Simulation summary

1. Pb$_2$HfSnO$_6$ (R3, #146): PBEsol Debye temperature Θ$_D$ from the average sound velocity 215.8 K
2. BeCd$_3$Se$_4$ (I$\bar{4}$2m, #121): vdW-DF3-opt2 formation enthalpy -0.6 eV per atom
3. lanthanum yttrium oxide (P6$_3$/mmc, #194): WC calculated VBM–CBM gap 3.3 eV
4. HfTeF$_2$ (R3m, #160): PET-MAD-S 1.6 (machine-learned potential) G$_{VRH}$ 39.04 GPa, Young's modulus (Voigt–Reuss–Hill average) 104.2 GPa, C$_{11}$ 197.2 GPa, C$_{12}$ 129.3 GPa, C$_{13}$ 49.40 GPa, C$_{33}$ 141.1 GPa